Simulation summary

Formula & Space group & Case & Theory & Remark & Result \\
\hline
Ti5Si3 & P63/mcm & W migration by the vacancy mechanism, on Ti's site, paired with a vacancy of Ti, rich limits set by the pure elements or spontaneous vacancies, ignoring other compounds & optB86b-vdW on r2SCAN geometries & the same calculation in r2SCAN missed its lab check; diffusion in real samples may be far faster & activation energy of diffusion with equilibrium vacancies, Ti-rich 5.82 eV; activation energy of diffusion with equilibrium vacancies, Si-rich 4.58 eV \\
vanadium aluminum carbide & P6_3/mmc, no. 194 & Al vacancy hopping, self-diffusion & optB86b-vdW on r2SCAN geometries & the same calculation in r2SCAN missed its lab check; diffusion in real samples may be far faster & diffusion activation energy at the equilibrium vacancy concentration, bulk Al reference 3.60 eV \\